First-principles data

compound; system; functional; remark; result
amorphous Si3N4 with surface densities of 4.3 NH2 and 4.3 NH per nm²; "reaction N-H* + Hf(MeCp)2Me(OMe) → N-Hf(MeCp)2(OMe)* + CH4 (Hf(MeCp)2Me(OMe) = methoxo(methyl)bis(methylcyclopentadienyl)hafnium) at a full inhibitor layer of acetylacetone (enol) (bound by Hacac + NH2* → C5H7O2* + NH3; 3.4 per nm²), less one molecule per cell,, A = 1.16 nm², P = 10 Pa"; transition-state theory on optB88-vdW//r2SCAN+rVV10; "not checked against measurements; an unconfirmed saddle; its edge-sharing tetrahedra may be unusually reactive; one patch of a glass that a learned potential made; the slab has a lower form; with estimated vibrations"; "Arrhenius activation energy E_a with the adsorbed state as initial state, T = 250 °C 2.12 eV; log10 of the surface reaction rate constant relative to the adsorbed state, k in s⁻¹, T = 250 °C -10.2; log10(k_−1/s⁻¹) for the reverse step at 250 °C 3.0; decadic logarithm of the reaction probability per incident molecule at 250 °C -18.4"
Ru(0001), with a quarter layer of O in hcp hollows (2×2); "reaction Ru(EtCp)2 → C14H17Ru* + H* (by C-H scission, on the surface's metal atoms; Ru(EtCp)2 = bis(ethylcyclopentadienyl)ruthenium), 1.01 nm² cell, gas at 10 Pa"; transition-state theory on rev-vdW-DF2//r2SCAN+rVV10; "this method missed its lab check on sticking probabilities; crowded by its periodic images"; "Arrhenius activation energy E_a with the adsorbed state as initial state, T = 250 °C 0.24 eV; log10 of the surface reaction rate constant relative to the adsorbed state, k in s⁻¹, T = 250 °C 11.4"
amorphous Al2O3 film surface with an areal OH density of 7.2/nm²; "reaction Mo(CO)6 → Mo(CO)5* + CO at a full inhibitor layer of trichloro(propyl)silane (bound by Si(nPr)Cl3 + H* → SiC3H7Cl2* + HCl; 2.7 per nm²), less one molecule per cell,, A = 1.11 nm², P = 10 Pa"; transition-state theory on HSE06-D3(BJ)//r2SCAN+rVV10; "not checked against measurements; an unconfirmed saddle; one patch of a glass that a learned potential made; the slab has a lower form; with estimated vibrations"; "Arrhenius activation energy E_a with the adsorbed state as initial state, T = 250 °C 1.53 eV; log10 of the surface reaction rate constant relative to the adsorbed state, k in s⁻¹, T = 250 °C -3.0; log10(k_−1/s⁻¹) for the reverse step at 250 °C 6.5; decadic logarithm of the reaction probability per incident molecule at 250 °C -11.6"
bare TiN(100); "reaction [C4H9O3P]H* + Ru(EtCp)(dmpd) → [C4H9O3P]Ru(EtCp)* + Hdmpd (Ru(EtCp)(dmpd) = (2,4-dimethylpentadienyl)(ethylcyclopentadienyl)ruthenium) at a full inhibitor layer of butylphosphonic acid (bound by BuPO3H2 → PC4H10O3* + ½ H2; 5.6 per nm²), less one molecule per cell,, 1.78 nm² cell, gas at 10 Pa"; transition-state theory on optB88-vdW//r2SCAN+rVV10; "not checked against measurements; from a constrained structure, not a true saddle; with estimated vibrations"; "Arrhenius activation energy E_a with the adsorbed state as initial state, T = 250 °C 4.35 eV; log10 of the surface reaction rate constant relative to the adsorbed state, k in s⁻¹, T = 250 °C -28.4; decadic logarithm of the reaction probability per incident molecule at 250 °C -39.4"
clean Cu(111) surface; "reaction MoCl5 → MoCl4* + Cl* at a full inhibitor layer of butylphosphonic acid (bound by BuPO3H2 → PC4H10O3* + ½ H2; 5.4 per nm²), A = 1.48 nm², P = 10 Pa"; transition-state theory on optB88-vdW//r2SCAN+rVV10; "not checked against measurements; a higher saddle may lie on the way; a lower path may exist; from a constrained structure, not a true saddle; the adsorbed precursor is ionized, so this holds only at about one per cell; the inhibitors move aside, over an unknown barrier; the top may be a constrained point on the way into the layer; with estimated vibrations"; "Arrhenius activation energy E_a with the adsorbed state as initial state, T = 400 °C 3.47 eV; log10 of the surface reaction rate constant relative to the adsorbed state, k in s⁻¹, T = 400 °C -13.2; lg(r_f / s⁻¹) per site, reverse reaction excluded, T = 400 °C -19.8"
methylated a-SiO2 (SiOCH model, 2.8 Si-CH3/nm², 1.4 OH/nm²) after the reaction O-H* + MoOCl4 → O-MoOCl3* + HCl; reaction MoOCl3* + H2 → MoHOCl2* + HCl, A = 1.45 nm², P = 10 Pa; transition-state theory on optB88-vdW//r2SCAN+rVV10; "not checked against measurements; one patch of a glass that a learned potential made; the reference surface relaxed to a lower form; the slab may have a lower form"; "Arrhenius activation energy E_a with the adsorbed state as initial state, T = 250 °C 1.26 eV; log10 of the surface reaction rate constant relative to the adsorbed state, k in s⁻¹, T = 250 °C -2.3; log10(k_−1/s⁻¹) for the reverse step at 250 °C 6.9; Arrhenius desorption energy E_des of the gaseous product, T = 250 °C 0.16 eV; 250 °C desorption rate constant of the gaseous product, as log10(k/s⁻¹) 12.7; decadic logarithm of the reaction probability per incident molecule at 250 °C -14.5"
clean W(110) surface; "reaction HfCl4 → HfCl4* (between the inhibitors) at a full inhibitor layer of butyl(dimethylamino)dimethylsilane (bound by SiMe2(nBu)(NMe2) → SiC8H20N* + ½ H2; 2.0 per nm²), less one molecule per cell,, A = 1.48 nm², P = 10 Pa"; transition-state theory on r2SCAN+rVV10; "not checked against measurements; from a constrained structure, not a true saddle; the top may be a constrained point on the way into the layer; with estimated vibrations"; "Arrhenius activation energy E_a with the adsorbed state as initial state, T = 250 °C 0.08 eV; log10 of the pre-exponential factor for the reaction from the adsorbed state in s⁻¹ at 250 °C 12.1; log10 of the surface reaction rate constant relative to the adsorbed state, k in s⁻¹, T = 250 °C 11.3; log10(k_−1/s⁻¹) for the reverse step at 250 °C -9.3; decadic logarithm of the reaction probability per incident molecule at 250 °C -0.7"
amorphous HfO2 film surface with an areal OH density of 6.7/nm²; "reaction O-H* + HfCp(NMe2)3 → O-Hf(C5H5)(NMe2)2* + HNMe2 (HfCp(NMe2)3 = (cyclopentadienyl)tris(dimethylamido)hafnium) at a full inhibitor layer of trimethoxy(propyl)silane (bound by Si(nPr)(OMe)3 + H* → SiC5H13O2* + CH4O; 2.5 per nm²), less one molecule per cell,, A = 1.19 nm², P = 10 Pa"; transition-state theory on r2SCAN+rVV10; "not checked against measurements; one patch of a glass that a learned potential made; with estimated vibrations"; "Arrhenius activation energy E_a with the adsorbed state as initial state, T = 250 °C 1.55 eV; log10 of the pre-exponential factor for the reaction from the adsorbed state in s⁻¹ at 250 °C 10.0; log10 of the surface reaction rate constant relative to the adsorbed state, k in s⁻¹, T = 250 °C -4.9; log10(k_−1/s⁻¹) for the reverse step at 250 °C 9.0; decadic logarithm of the reaction probability per incident molecule at 250 °C -14.9"